Calculated properties

compound; symmetry; system; method; remark; work function [eV]; observed
CuV₄Te₈; F4̄3m, No. 216; (001) surface, thickness t = 16.1 Å; MS-PBEl; -; 4.96; -
TiZr₂Hf₂N₅; I4mm, No. 107; (110) surface, thickness t = 4.5 Å; r²SCAN; -; 2.70; -
In₄Ba₉; I4/m, No. 87; (101) surface, thickness t = 5.4 Å; PBEsol; -; 2.31; -
Mo₂TiZrC₄; C2/m, No. 12; (010) surface, thickness t = 7.7 Å; BEEF-vdW; -; 4.02; -
ZnAuTi₄; P4/mmm, No. 123; (110) surface, thickness t = 6.4 Å; PBEsol; -; 4.22; -
GaAu₂Zr; Fm3̄m, No. 225; (110) surface, thickness t = 9.3 Å; HSE06; -; 4.67; -
Ag3Zn3Al; P63/m; (0001) surface, 6.7 Å film; HSE06; -; 4.56; -
In₃Pd₂Mg₂; C2/m, No. 12; (110) surface, thickness t = 7.8 Å; r2SCAN+SOC; doubtful: the cells may differ in a second way, such as a distortion that only some of them made, so their differences needn't come from the stated change; 3.79; -
Y₂MgSe₃; -; film with its surfaces parallel to the (001) planes, approximately 9 Å thick, indexed in the ordered unit cell, with Lu on the outermost Y sites; PBEsol; -; 2.49; -
AlB2-type UB₂; -; (112̄0) surface, thickness t = 10.7 Å; PBEsol; -; 3.74; UB2 (P6/mmm): work function = 3.3 eV (extrapolated to 0 K from linear high-temperature dependence)
Ir₂Zr; I4₁/amd, No. 141; (001) surface, thickness t = 6.2 Å; r2SCAN+SOC; -; 4.68; -
SnCuSb; F4̄3m, No. 216; (110) surface, thickness t = 9.1 Å; r²SCAN; -; 4.55; -
GaAg₆Au₅; -; film with its surfaces parallel to the (001) planes, t_film ≈ 12 Å, surface ∥ parent {110}_tet, Cd replacing the outermost Ag; HSE06; doubtful; 4.23; -
Au₂MnMg; P4/mmm, No. 123; (110) surface, thickness t = 9.1 Å; PBEsol; -; 4.28; -
Pd8Au; I4/mmm; (100) surface, 16.5 Å film; HSE06; -; 4.78; -
ordered Ta₀.₈Nb₀.₂; I4/m, No. 87; (001) surface, thickness t = 6.6 Å; HISS; -; 3.84; -
LuHCl; -; neutral Cl vacancy in a sheet, 24-atom cell; vdW-DF2; doubtful; 4.11; -
InAg₂Sr₂; C2/c, No. 15; (100) surface, thickness t = 10.3 Å; MS-B86bl; -; 2.33; -
AlAuMgCa; C2/m, No. 12; (001) surface, thickness t = 22.7 Å; PBEsol+D3(BJ); -; 3.33; -
HfTiV2Se8; -; neutral Se vacancy (next to 2 Hf and 1 V) in a sheet, 36-atom cell; BEEF-vdW; doubtful; 5.29; -
Co₂TiSc; Fm3̄m, No. 225; (110) surface, thickness t = 6.4 Å; PBEsol; -; 4.05; -
Cu₃Ni₃Co; R3m, No. 160; (112̄0) surface, thickness t = 6.2 Å; PBEsol; -; 4.59; -
L21 AlCo₂Nb; -; (110) surface, thickness t = 8.3 Å; r²SCAN; doubtful; 4.46; -
W3Cr2; P4/mmm; (101) surface, 11.9 Å film; HSE06; -; 4.33; -